Within r2SCAN+rVV10, the reaction Si-O + HBr → Si-Br + H-O of one molecule with one Si-O bond in amorphous MgSiO3 (at one 1.73 Å bond picked as typical, with the attacked Si bonded to 4 O, and the leaving O to 2 Si and 1 Mg at angles of 120° and 132° to the bond) (remark: this method missed its lab check on reaction energies; a learned potential made the glass; other bonds change too; the search is unsure in glasses with a metal; the molecule falls apart with no barrier) is found to have a reaction energy (from the free gas and the empty glass, negative if favourable) of 1.38 eV. The reaction In(CH3)3(g) → In(CH3)2* + CH3* (dissociative adsorption; In(CH3)2 goes to the N atom and CH3 to the In atom) at two bonded surface atoms (bare In and bare N) on clean InN (11-20) (1.40 nm² surface cell) was studied in RPBE//r2SCAN+rVV10 (remark: not checked against measurements), where its reaction energy (from the separated reactants to the product) equals -0.74 eV. decomposition of AlH2(CH3O)* to AlH2* + CH3O* on D0₂₃-structured (I4/mmm) ZrAl3(110) with Al termination was studied in r2SCAN+rVV10//rev-vdW-DF2 (remark: this method puts whole depositions too far uphill), where its reaction energy (each species adsorbed separately) equals 0.26 eV. the reaction HCOOH* → CHOH* + O* on Rh(100) was studied in r2SCAN+rVV10//rev-vdW-DF2 (remark: not checked against measurements), where its reaction energy (each species adsorbed separately) equals -0.15 eV.